{"compound": "hexagonal GeO2", "system": "diffusion of interstitial As, path: the lowest for long-range travel, charge -1", "method": "HSE", "remark": "a rival form or path lies close; not checked against measurements", "ΔVm (> 0 if the migration barrier rises under compression) [Å^3]": 12.1, "slope of migration energy vs. tensile biaxial strain in the (001) plane [meV/%]": -57, "(∂Em/∂ε)_min over orientations, uniaxial stress along [100], tension positive [meV/%]": -70, "highest change in migration barrier per unit tensile strain over all orientations, uniaxial stress along [100] [meV/%]": 3}
{"compound": "zinc-blende ZnS", "system": "diffusion of Zn-site Cd via Zn vacancies, path: the lowest for long-range travel, charge -2", "method": "r²SCAN", "remark": "a rival form or path lies close; not checked against measurements", "ΔVm (> 0 if the migration barrier rises under compression) [Å^3]": -2.7, "strain derivative of the migration barrier for biaxial strain in the (001) plane (tensile positive), minimum over orientations [meV/%]": -29, "strain derivative of the migration barrier for biaxial strain in the (001) plane (tensile positive), maximum over orientations [meV/%]": 91, "(∂Em/∂ε)_min over orientations, uniaxial stress along [110], tension positive [meV/%]": -16, "highest change in migration barrier per unit tensile strain over all orientations, uniaxial stress along [110] [meV/%]": 67}
{"compound": "CuAu-I ordered In0.5Ga0.5As", "space_group": "P-4m2, no. 115", "system": "diffusion of interstitial Pd, an ordered alloy, path: the lowest for long-range travel within one plane, charge 0", "method": "GGA-PBEsol", "remark": "a rival form or path lies close; not checked against measurements", "ΔVm (> 0 if the migration barrier rises under compression) [Å^3]": 4.0, "slope of migration energy vs. tensile biaxial strain in the (001) plane [meV/%]": -3, "slope of the migration barrier with tensile strain under uniaxial stress along [100] of the tetragonal cell [meV/%]": -1}
{"compound": "wurtzite BeO", "space_group": "P63mc", "system": "Cl migration by the vacancy mechanism, path: the lowest for long-range travel within one plane, on O's site, paired with a vacancy of O, charge +1", "method": "GGA-PBEsol", "remark": "a rival form or path lies close; not checked against measurements", "ΔVm (> 0 if the migration barrier rises under compression) [Å^3]": 4.7, "slope of migration energy vs. tensile biaxial strain in the (001) plane [meV/%]": -119, "(∂Em/∂ε)_min over orientations, uniaxial stress along [100], tension positive [meV/%]": -98, "highest change in migration barrier per unit tensile strain over all orientations, uniaxial stress along [100] [meV/%]": 19}
{"compound": "cubic Cu2O", "space_group": "Pn-3m, no. 224", "system": "diffusion of interstitial Ar, path: the lowest for long-range travel, charge 0", "method": "r²SCAN", "remark": "an unconfirmed saddle; depends on the cell's size; not checked against measurements", "ΔVm (> 0 if the migration barrier rises under compression) [Å^3]": -14.6, "strain derivative of the migration barrier for biaxial strain in the (001) plane (tensile positive), minimum over orientations [meV/%]": -45, "strain derivative of the migration barrier for biaxial strain in the (001) plane (tensile positive), maximum over orientations [meV/%]": 75, "(∂Em/∂ε)_min over orientations, uniaxial stress along [110], tension positive [meV/%]": -67, "highest change in migration barrier per unit tensile strain over all orientations, uniaxial stress along [110] [meV/%]": 48}
{"compound": "hcp Co", "space_group": "P63/mmc", "system": "Re migration by the vacancy mechanism, path: the lowest for long-range travel, on Co's site, paired with a vacancy of Co", "method": "RPBE", "remark": "a rival form or path lies close; this method missed its lab check", "ΔVm (> 0 if the migration barrier rises under compression) [Å^3]": 2.3, "slope of migration energy vs. tensile biaxial strain in the (001) plane [meV/%]": -31, "(∂Em/∂ε)_min over orientations, uniaxial stress along [100], tension positive [meV/%]": -37, "highest change in migration barrier per unit tensile strain over all orientations, uniaxial stress along [100] [meV/%]": 47}